Computed values

r²SCAN+rVV10 run on a single Mo adatom on Mo(110) under 1.5% of biaxial tension finished: shortest distance to an Mo atom at the transition state of the lowest-barrier hop = 2.33 angstrom, hTS of the easiest hop (zero at the clean surface's outermost atom) = 1.81 angstrom, QTAIM (Bader) charge at the saddle point of the lowest-barrier hop = -0.08 e, abs(ms) of the adatom from Hirshfeld partitioning, saddle point of the lowest-barrier hop = 0.00 μB